crystal  case  theory  remark  thermodynamic threshold (T = 0 K) [eV]
gas-phase dissociative electron attachment e⁻ + Se(NMe2)(OH) → Se(NMe2) + OH⁻  -  ωB97M-V//ωB97X-D3(BJ)  not checked against measurements  0.87
the gas-phase dissociative ionization e⁻ + ZnMe(OiPr) → Zn(OiPr)⁺ + CH3 + 2 e⁻  -  B2GP-PLYP-D3(BJ)//ωB97X-D3(BJ)  not checked against measurements  11.19
gas-phase DEA pathway of LaCl2(SH) with LaCl2⁻ as the ionic fragment and SH as the neutral fragment  -  r2SCAN-D4//ωB97X-D3(BJ)  not checked against measurements  2.70
the gas-phase dissociative ionization e⁻ + C5F10O → (CF3)2CFCO + CF3⁺ + 2 e⁻  parent molecule: perfluoro(3-methyl-2-butanone)  r2SCAN-D4//ωB97X-D3(BJ)  -  12.31